Simulation summary

1. Co2O7Sr4 (#64): PBE+U largest spin moment on one atom 1.950 μB